Computed values

When LiNa$_{2}$CuSe$_{2}$ in P$\bar{6}$m2 (+1% biaxial strain in the (0001) plane) is calculated with PW91, the energy relative to the unstrained cell is 1.362 meV/atom and the mean in-plane stress, positive in tension is 1.026 GPa.